Simulation summary

When Fe1 Ir2 in C2/m (spins up-up-down) is calculated with r²SCAN, the net magnetic moment μ is 0.4 μB/atom. We ran r2SCAN+D3(BJ) on S2 Sn3 Te4 in P3m1 and found that its ΔEf is -0.2 eV atom⁻¹. We ran r²SCAN on 21H-SiC in P3m1 (+2% biaxial strain in the (0001) plane) and found that its hole effective mass (harmonic mean over directions) is 0.551 m_e, its energy difference ΔE with respect to the unstrained lattice is 15.33 meV per atom and its average in-plane stress (σxx + σyy)/2 (tensile > 0) is 11.42 GPa. Experiment gives unstrained SiC (6H, P63mc) a hole mass of 1 m_e. We ran GGA-PBEsol on Lu1 S2 in C2/m and found that its computed Eg^dir is 1.968 eV. When Mg1 Se2 Zn1 in Fdd2 is calculated with PET-MAD-S 1.6 (machine-learned potential), the volume per atom is 24 Å^3/atom. We ran GGA-PBEsol on Al1 Ga2 La1 Ni4 in R-3m and found that its computed energy gap is 0.0 eV. When Al1 As2 In1 in P3m1 (-3% biaxial strain in the (11-20) plane) is calculated with LAK, the volume per atom is 26 Å^3/atom. When Cr1 Cu3 in I4/mmm is calculated with r²SCAN, the volume per atom is 12 Å^3/atom. We ran HSE06+D3(BJ) on O2 Se1 in P21 and found that its computed energy gap is 4.2 eV. When Fe1 P1 Ta4 in P4/mcc is calculated with r²SCAN, the volume per atom is 16 Å^3/atom. When GaSb3S3Te3 in Pm (-0.5% uniaxial strain along [010]) is calculated with r2SCAN+D3(BJ), the energy difference ΔE with respect to the unstrained lattice is 0.183 meV per atom and the longitudinal stress in uniaxial tension (+) or compression (−) is -0.419 GPa. When Ag4 Ga1 In1 in Cmcm (-1.5% biaxial strain in the (100) plane) is calculated with r²SCAN, the longest Ga bond length in the first coordination shell is 2.900 Å and the strain component in the direction normal to (100) is 1.188 %. We ran r²SCAN on Bi1 Sb1 Se2 Te2 in Cm and found that its computed energy gap is 0.9 eV. We ran SevenNet-0 (machine-learned potential) on Sc4TeS2 in Cmcm (+1% biaxial strain in the (010) plane) and found that its energy difference ΔE with respect to the unstrained lattice is 0.682 meV per atom and its average in-plane stress (σxx + σyy)/2 (tensile > 0) is 0.521 GPa. When C4H5BrClN3 in P-1 is calculated with rVV10 (remark: without LO-TO splitting), the highest Γ-point phonon frequency is 3389 cm^-1. We ran EAM (force field) on Cu2 Fe1 Pd1 in I-4m2 and found that its VRH shear modulus G is 33.90 GPa, its E_VRH is 93.78 GPa, its second-order elastic constant C11 is 152.9 GPa, its second-order elastic constant C12 is 118.6 GPa, its second-order elastic constant C13 is 128.0 GPa and its second-order elastic constant C33 is 150.9 GPa.